First-principles data

MgHfCu2 (P4/mmm); r²SCAN; N(E) within ~0.2 eV of EF 0.610 states/eV per atom; average Fermi velocity 4.716 10⁵ m/s; intraband plasma frequency ωp (isotropic average) 5.502 eV; in-plane Drude plasma frequency 5.425 eV; Drude plasma energy ħω_p along the c axis 5.654 eV; product of resistivity and electron mean free path, averaged over directions 9.808 10⁻¹⁶ Ω m²
Sr4ZnIn (#123), +2.4% uniaxial strain along [001]; r²SCAN; N(E) within ~0.2 eV of EF 0.789 states/eV per atom; elastic strain energy 1.890 meV per atom; uniaxial stress (tension positive) 0.563 GPa
CrB-type HfAl; r²SCAN; average volume per atom 18.8 Å^3/atom
NiGe3Se2Te2 (#8); GGA-PBEsol; N(E) within ~0.2 eV of EF 0.514 states/eV per atom
LaCdAsO (#129), on the lattice of LaZnAsO; HSE06; calculated bandgap 1.98 eV
KHI2 (I4/mcm), +1.5% biaxial strain in the (001) plane; r²SCAN (remark: without LO-TO splitting); highest phonon wavenumber at q = 0 (without LO–TO splitting) 731 cm^-1
Mn2Pt3 (#139); HSE06 (remark: not the ground state); N(E) within ~0.2 eV of EF 0.272 states/eV per atom; spin polarization ratio near the Fermi energy -11.03 %; largest local magnetic moment (spin contribution) 4.353 μB
WMn2Pt (P4/mmm); MACE-MPA-0 (machine-learned potential); average volume per atom 13.8 Å^3/atom